Simulation summary

Task: estimate the r²SCAN result for Ba2IrO4 (I4/mmm) (-1% biaxial strain in the (001) plane).
Answer: near-Fermi-level density of states (DOS, window half-width ≈ 0.2 eV) 0.497 states/eV per atom, energy relative to the unstrained structure 3.417 meV per atom and mean biaxial stress (tension positive) -3.351 GPa

Q: What does r²SCAN give for CaPt2AlSn (#129) (-2% [110] uniaxial strain)?
A: The near-Fermi-level density of states (DOS, window half-width ≈ 0.2 eV) is 0.506 states/eV per atom, the energy relative to the unstrained structure is 0.490 meV per atom and the uniaxial normal stress (compression negative) is -0.901 GPa.